DFT results

According to TM, AlScIn₂N₄ [Cmmm, No. 65] has an average electron effective mass of 0.16 m_0.
According to r2SCAN+D3(BJ), ZnSb₂Te [R3m, No. 160] has a formation energy of -0.2 eV/atom.
According to AM05, TiNbMoCu [F-43m, No. 216] has a cell volume per atom of 15 Å^3/atom.
According to r2SCAN+D3(BJ)+SOC, Sc3In3Ga2N8 [P2/m] (+1.2% biaxial strain in the (010) plane) has a cell volume per atom of 11 Å^3/atom.
At the PET-MAD-S 1.6 (machine-learned potential) level, AlB4As5 [R3m] shows an elastic modulus C44 of 78.17 GPa, a Voigt-Reuss-Hill Poisson ratio ν_VRH of 0.183, an empirically estimated Vickers hardness of 13.24 GPa, a longitudinal sound speed in the polycrystalline material of 6.847 km s⁻¹, a transverse elastic wave velocity in the polycrystal of 4.267 km s⁻¹ and a θ_D from elastic constants of 563.5 K.
At the LDA level, Ca₂AlO₄ [I4/mmm, No. 139] (remark: doubtful: it includes the strain energy of another functional's geometry) shows a formation energy of -3.1 eV/atom.
According to PBEsol, V₄AuC₂P [P-6m2, No. 187] has a formation energy of -0.6 eV/atom.
At the BEEF-vdW level, Fe₂CoPb [F-43m, No. 216] shows a θ_D from elastic constants of 258.0 K.
According to r2SCAN, SrNiAuZn₂ [Cmcm, No. 63] has a formation energy of -0.4 eV/atom.
At the PET-OMat-S (machine-learned potential) level, BeHg₂Zn₂Te₅ [R3m, No. 160] (remark: without LO-TO splitting) shows a highest phonon wavenumber at q = 0 (without LO–TO splitting) of 460 1/cm.
At the r2SCAN level, HfMoS₃Te [P3m1, No. 156] shows an electronic density of states near the Fermi level (within about 0.2 eV) of 0.493 states/eV per atom.
According to HSE06, La₂NiRhGe₆ [Amm2, No. 38] has a cell volume per atom of 19 Å^3/atom.
According to MS0, TaTi2Al4 [I4/mmm] has a formation energy of -0.3 eV/atom.
At the HSE06 level, CdPb₂Se₃ [P-3m1, No. 164] shows a calculated energy gap of 0.9 eV.
According to AM05, LaPtSi₂ [R-3m, No. 166] has an electronic density of states near the Fermi level (within about 0.2 eV) of 0.377 states/eV per atom and an average Fermi velocity of 5.715 10⁵ m/s.
According to r2SCAN, AgBTe2 [Cc] (at 4 GPa) (remark: doubtful: it relaxed to a cell whose proportions differ from the given one's by over 8%; without LO-TO splitting) has a highest phonon wavenumber at q = 0 (without LO–TO splitting) of 729 1/cm.